{"formula": "Ni2Se", "sg": "#63", "xc": "r²SCAN", "remark": "the magnetic order is undecided", "net moment [μB per atom]": 0.33}
{"formula": "LaAu2Zn3", "sg": "P6/mmm", "xc": "r²SCAN", "net moment [μB per atom]": 0.00}
{"formula": "InAl2As3", "sg": "#156", "xc": "r2SCANh", "net moment [μB per atom]": 0.00}
{"formula": "K2Ta4O11", "sg": "#167", "xc": "r2SCANh", "net moment [μB per atom]": 0.00}
{"formula": "AgCdAlTe3", "sg": "#21", "xc": "HSE06", "net moment [μB per atom]": 0.00}
{"formula": "OsAs4", "sg": "#12", "xc": "r²SCAN", "net moment [μB per atom]": 0.00}
{"formula": "Ba3Sc2F12", "sg": "#127", "xc": "r²SCAN", "net moment [μB per atom]": 0.00}
{"formula": "hexagonal Ge2Sb2Te5", "sg": "P-3m1", "xc": "r2SCAN+rVV10", "net moment [μB per atom]": 0.00}